DFT results

| Compound | System | Theory | Remark | Calculated mean height above the valence band edge of the minority-spin impurity band in the forbidden gap [eV] | Calculated minority-spin in-gap impurity band minimum (energy above the VBM) [eV] | Calculated top of the minority-spin in-gap impurity band relative to the VBM [eV] | Occupancy of the minority-spin in-gap impurity band [%] | Si site-projected character of the minority-spin impurity band (IB) within the bandgap [%] | Contribution of the atoms neighboring Si to the minority-spin in-gap impurity band [%] |
|---|---|---|---|---|---|---|---|---|---|
| GaN (P63mc) with Si on 2.08% of the N sites (9.2×10²⁰ cm⁻³) | periodic array of neutral dopants, at the undoped r2SCAN lattice, no spin-orbit coupling | r2SCAN | not checked against measurements; the valence band edge is ill-defined | 0.88 | 0.66 | 1.04 | 67 | 22 | 27 |